Calculated properties

We ran r²SCAN+rVV10 on an AlN (0001)A [P6_3mc]/HfO2 (111) [Fm-3m] stack and found that its shortest distance across is 1.81 Å.
We ran r²SCAN+rVV10 on a Fe3C (011) [Pnma]/MgAs4 (100) [P4_12_12] stack (remark: this method failed a lab check: work of separation) and found that its work of separation is 1.47 J/m².
We ran r2SCAN on Lu5Ge3 (10-11) [P6_3/mcm, #193] and found that its work function is 3.37 eV.
We ran r²SCAN+rVV10 on a TiSi2 (021) [Cmcm]/Ca2AsI (0001) [R-3m] stack (remark: this method failed a lab check: work of separation) and found that its work of separation is 0.154 J/m².
We ran r²SCAN+rVV10 on R3m BaTiO3(11-20) on I-42m Cu2WS4(001) and found that its work of separation is 0.341 J/m², its shortest distance across is 3.05 Å and its interface dipole is 0.172 eV.
When a Pd (100) [Fm-3m]/CuRhO2 (01-12) [R-3m] stack is calculated with r²SCAN+rVV10, the shortest distance across is 2.07 Å and the interface dipole is 0.449 eV.
We ran r²SCAN+rVV10 on the interface between RuAl (110) and BaF2 (111) (remark: this method failed a lab check: a work of adhesion's change between two substrates) and found that its work of separation is 0.570 J/m², its work of adhesion (at most twice the metal's surface energy) is 0.573 J/m² and its contact angle is 142 degrees.
When a ThTe (110) [Pm-3m]/ZnP2 (001) [P4_32_12] stack is calculated with r²SCAN+rVV10, the shortest distance across is 2.74 Å and the interface dipole is -1.34 eV.
We ran r²SCAN+rVV10 on a VN (100) [Fm-3m]/HoTl (100) [Pm-3m] stack and found that its work of separation is 2.76 J/m², its shortest distance across is 2.24 Å and its contact potential is 0.122 eV.
We ran r²SCAN+rVV10 on a HfB2 (11-20) [P6/mmm]/KN3 (112) [I4/mcm] stack and found that its shortest distance across is 1.44 Å and its interface dipole is 2.36 eV.
When CdS (110) [F-43m] on an AgAlO2 (10-10) [P6_3/mmc] substrate is calculated with r²SCAN+rVV10 with HSE06 band edges, the valence offset (film less substrate) is 0.172 eV and the conduction offset (film less substrate) is -0.594 eV.
When R3c BiFeO3(11-20) on Pnma SrSnO3(001) is calculated with r²SCAN+rVV10, the work of separation is 2.88 J/m², the shortest distance across is 1.90 Å and the interface dipole is -0.360 eV.
We ran r²SCAN+rVV10 on a WSi2 (101) [I4/mmm]/TiSi2 (001) [Fddd] stack, lattice match 2 and found that its work of separation is 3.06 J/m², its shortest distance across is 2.27 Å and its contact potential is 1.56 eV.
When CaTe (100) [Fm-3m] on an InSb (110) [F-43m] substrate is calculated with r²SCAN+rVV10 with HSE06 band edges, the valence offset (film less substrate) is -0.814 eV and the conduction offset (film less substrate) is 1.12 eV.
When ML GaS supported on TaSe2 is calculated with r²SCAN+rVV10, the unrelaxed work of separation is 0.251 J/m², the spacing is 3.40 Å, the work function of the contact is 5.61 eV and the change of vacuum level on adding the sheet is -0.179 eV.
When CsBr (110) [Pm-3m] with a Hf3Ge2 (110) [P4/mbm] overlayer is calculated with r²SCAN+rVV10 with HSE06 band edges (remark: this method failed a lab check: a barrier's change between two metals on one substrate), the electron barrier is 1.15 eV and the hole barrier is 4.41 eV.